We ran PBE on lithium silicide (Li₇Si₂) [P3̄m1] and found that its net spin moment is 0.00 μB/atom.